DFT results

Crystal & System & Theory & Remark & Result \\
\hline
a free-standing (001) film of 6 cation layers cut from monoclinic (P21/c) ZrO2 & with 1 HCl taken up on each face per 27 Å² cell & r2SCAN+rVV10 & not checked against measurements; sensitive to the arrangement of H & cation layer 1–2 spacing change vs. bulk (layer 1 on the higher-E_vac side) -1.5 %; cation layer 2–3 spacing change vs. bulk (layer 1 on the higher-E_vac side) -0.3 %; cation layer 3–4 spacing change vs. bulk (layer 1 on the higher-E_vac side) -0.5 %; cation layer 4–5 spacing change vs. bulk (layer 1 on the higher-E_vac side) -0.4 %; cation layer 5–6 spacing change vs. bulk (layer 1 on the higher-E_vac side) -1.5 % \\
freestanding HfO2 membrane with (-101) faces and 10 cation layers, derived from the monoclinic P21/c polymorph & bare surfaces & r2SCAN+rVV10 & this method missed its lab check & deviation of the cation interplanar spacing d_1,2 from its bulk value (planes indexed from the surface, averaged over the two film surfaces) -9.1 %; deviation of the cation interplanar spacing d_2,3 from its bulk value (planes indexed from the surface, averaged over the two film surfaces) -0.9 %; deviation of the cation interplanar spacing d_3,4 from its bulk value (planes indexed from the surface, averaged over the two film surfaces) 0.9 %; deviation of the cation interplanar spacing d_4,5 from its bulk value (planes indexed from the surface, averaged over the two film surfaces) -0.6 %; deviation of the cation interplanar spacing d_5,6 from its bulk value (planes indexed from the surface, averaged over the two film surfaces) -0.2 % \\
a free-standing (111) film of 5 cation layers cut from monoclinic (P21/c) Hf0.5Zr0.5O2 & Hf and Zr in alternate planes, with 1 NH3 taken up on each face per 49 Å² cell & r2SCAN+rVV10 & not checked against measurements & deviation of the cation interplanar spacing d_1,2 from its bulk value (planes indexed from the surface, averaged over the two film surfaces) 0.0 %; deviation of the cation interplanar spacing d_2,3 from its bulk value (planes indexed from the surface, averaged over the two film surfaces) 0.2 % \\
free-standing (110) film of 10 cation layers cut from zinc blende (F-43m) AlN & 2×2 slab with H2O adsorbed on both sides, 5 per 54 Å² on each, indexed to a 4.4 × 4.4 × 4.4 Å cell & r2SCAN+rVV10 & not checked against measurements & deviation of the cation interplanar spacing d_1,2 from its bulk value (planes indexed from the surface, averaged over the two film surfaces) 5.6 %; deviation of the cation interplanar spacing d_2,3 from its bulk value (planes indexed from the surface, averaged over the two film surfaces) -2.1 %; deviation of the cation interplanar spacing d_3,4 from its bulk value (planes indexed from the surface, averaged over the two film surfaces) 1.0 %; deviation of the cation interplanar spacing d_4,5 from its bulk value (planes indexed from the surface, averaged over the two film surfaces) -0.5 %; deviation of the cation interplanar spacing d_5,6 from its bulk value (planes indexed from the surface, averaged over the two film surfaces) 0.4 % \\